First-principles data

| compound | symmetry | case | method | remark | result |
|---|---|---|---|---|---|
| amorphous gallium zinc oxide with an atomic Ga:Zn ratio of 5:1 | - | O atom (neighbours Ga at 1.82 Å (which has 4 O), Ga at 1.83 Å (4 O), Zn at 2.02 Å (5 O)), pristine structure from quench run 3 | HSE06 ΔSCF on r2SCAN geometries | not checked against measurements; a learned potential made the glass | O 1s XPS binding energy shift vs. the mean over O atoms in the defect-free film 0.37 eV |
| amorphous InGaZnO_x (In/Ga/Zn molar ratio 4/1/1) | - | O atom (neighbours Ga at 1.96 Å (which has 5 O), In at 2.19 Å (6 O), In at 2.19 Å (5 O), In at 2.32 Å (7 O); 3.99 Å from the defect) at an O vacancy with one H 2.6 Å away (charge -1; as H on metal; the missing O was bonded to 3 In and 1 Zn; the metals nearest to the vacant site are Ga at 1.7 Å, In at 1.7 Å, In at 2.5 Å, In at 2.9 Å and Zn at 3.2 Å) | r2SCAN ΔSCF | not checked against measurements; a learned potential made the glass; metals trap two of the electrons, and in HSE06 such forms are almost never as stable as charge +1; without the cell's charged background, about 0.2 eV higher per unit of positive charge | O 1s XPS binding energy shift vs. the mean over O atoms in the defect-free film -0.44 eV |
| amorphous gallium zinc oxide with an atomic Ga:Zn ratio of 1:5 | - | O atom (of those within 4 Å) whose 1s level changes most at interstitial H (charge -1) | LAK ΔSCF on r2SCAN geometries | not checked against measurements; a learned potential made the glass; without the cell's charged background, about 0.2 eV higher per unit of positive charge; some sites include a lasting rearrangement of the glass; most sites probably have a lower form | mean O 1s binding energy of 27 sites minus that of all O atoms in the defect-free film -0.34 eV; O 1s BE shift vs. the defect-free film's O mean (lowest of 27 sites) -1.03 eV; O 1s chemical shift with respect to the average O 1s binding energy in the defect-free film, highest of 27 sites 0.72 eV; mean core-level binding-energy shift ΔE$_B$ of O 1s (7 sites bonded to 1 Ga and 3 Zn, zero at the O average of the defect-free film) 0.11 eV; site-averaged O 1s CLS in 3-fold zinc coordination (6 sites, site BE minus mean O BE in the defect-free film) -0.79 eV; site-averaged O 1s CLS in 4-fold zinc coordination (9 sites, site BE minus mean O BE in the defect-free film) -0.49 eV |
| bixbyite In$_2$O$_3$ | Ia-3, cubic | Zn replacing In next to Zr replacing In, charge 0, on the In site with 6 O at 2.18 Å and the In site with 6 O at 2.13 to 2.23 Å, atom: O with 2 In at 2.13 to 2.19 Å, 1 Zr at 2.14 Å and 1 Zn at 2.24 Å, 2.1 Å from the defect | HSE06 ΔSCF on r2SCAN geometries | such values missed their lab check | O 1s core-level shift (CLS) referenced to the ideal bulk crystal -0.13 eV |